Li$_2$TiN$_2$ (P$\bar{3}$m1), -1.2% uniaxial strain along [1-100] by DFT (PBEsol) => lowest Γ-point phonon frequency excluding acoustic modes (imaginary reported as negative) 137.2 cm⁻¹, average ε$_∞$ 10.30, static refractive index n(0) averaged over directions 3.209
Cs$_2$NaGaF$_6$ (Fm$\bar{3}$m) by GAM => lowest Γ-point phonon frequency excluding acoustic modes (imaginary reported as negative) 79.65 cm⁻¹, average ε$_∞$ 2.243, static refractive index n(0) averaged over directions 1.498, refractive index difference n$_e$ − n$_o$ 0.000
Er$_2$BiTe (R$\bar{3}$m), on the lattice of Y2BiTe by SevenNet-l3i5 (machine-learned potential) => lowest Γ-point phonon frequency excluding acoustic modes (imaginary reported as negative) 57.89 cm⁻¹
Ca3Ga2P4 (C2/c) by DFT (PBEsol) => lowest Γ-point phonon frequency excluding acoustic modes (imaginary reported as negative) 77.28 cm⁻¹
CuPtB$_2$ (I$\bar{4}$m2), at 4.5 GPa by DFT (r2SCAN) => lowest Γ-point phonon frequency excluding acoustic modes (imaginary reported as negative) 108.8 cm⁻¹
B$_2$AsN (P$\bar{4}$m2), +1% biaxial strain in the (001) plane by DFT (r2SCAN) => lowest Γ-point phonon frequency excluding acoustic modes (imaginary reported as negative) 320.2 cm⁻¹
ScAlO$_3$ (P2$_1$/m), -3% biaxial strain in the (100) plane by DFT (PBEsol) => lowest Γ-point phonon frequency excluding acoustic modes (imaginary reported as negative) 116.7 cm⁻¹, average ε$_∞$ 3.577, static refractive index n(0) averaged over directions 1.891
BaS (R3m) by DFT (r2SCAN) => lowest Γ-point phonon frequency excluding acoustic modes (imaginary reported as negative) 66.27 cm⁻¹, orientation-averaged phonon thermal conductivity at 300 K 3.917 W/(m K), κ$_{ph}$(300 K) perpendicular to the c axis 3.975 W/(m K), lattice contribution to the c-axis thermal conductivity at 300 K 3.799 W/(m K), mean phonon thermal conductivity κ$_{ph}$ at 300 K, excluding phonon-isotope scattering 3.932 W/(m K)